First-principles data

We ran PBEsol on r²SCAN+rVV10 geometries on a vacuum-separated HfO2 (101) slab containing 6 cation planes and constructed from the tetragonal structure (space group P42/nmc) (indices referred to a 3.6 × 3.6 × 5.2 Å cell, clean surfaces, 2 In substituting for Hf and 1 O vacancy per 45 Å² surface cell, dopants in the top cation layer) (remark: the same calculation in r2SCAN+rVV10 missed its lab check; includes the doped film's leaving its phase; the doped film is only metastable with the dopants in the middle) and found that its segregation energy from the film's middle (negative if favorable) is -1.395 eV per In.